{"formula": "monoclinic HfO2", "sg": "P21/c", "case": "Ca on Hf's site next to F on O's site, charge 0, spin 1/2, on the O site with 3 Hf at a mean 2.08 Å, about C1 symmetry, nucleus: Hf with 7 O at 2.04 to 2.24 Å, 3.19 Å from the atom with the most spin", "xc": "DD-PBE0 on HSE06 geometries", "remark": "this charge is never the stable one; the isotropic part lacks core polarization", "isotropic ¹⁷⁷Hf hyperfine coupling a [MHz]": -5.78, "axial ¹⁷⁷Hf hyperfine coupling b (A∥ = a + 2b) [MHz]": -0.24}